Compound; Case; Functional; Effective coordination number (ECN) of Cl; Average bond length of Cl [Å]
non-polar orthorhombic (Pbcn) ZrO2 with La on 6.25% of the cation sites and Cl on 3.12% of the anion sites; stress-free, one quasi-random Zr30La2O62Cl2 cell; r2SCAN+rVV10; 3.7; 2.641